| compound | symmetry | system | theory | remark | isotropic hyperfine coupling constant of ⁶⁷Zn [MHz] | ⁶⁷Zn anisotropic hyperfine constant b (A∥ = a + 2b) [MHz] |
|---|---|---|---|---|---|---|
| wurtzite zinc(II) oxide | P6$_3$mc | $\mathrm{Sn_{Zn}}$-$\mathrm{Cu_{Zn}}$, charge +2, spin 1/2, about C1 symmetry, nucleus: Zn with 4 O at 1.93 to 2.06 Å, 3.32 Å from the atom with the most spin | HSE06 hybrid DFT | the isotropic part lacks core polarization | -1.69 | 0.30 |